Simulation summary

Within r2SCAN, Al₃Sc(111) / TaN(0001) (WC type, N-terminated) coincidence interface containing interstitial B (area per solute 0.87 nm², supercell with 1:4 surface cells, rotation angle 0°, in-plane strains in TaN of -1.6% and -1.6%) (remark: not checked against measurements; an idealized interface, with no sites tried inside the TaN; the conductor would break within itself first; the fracture surfaces are metastable) is found to have a surface segregation energy of an interstitial solute from bulk Al₃Sc onto the TaN fracture surface (< 0 when bound) of -3.46 eV.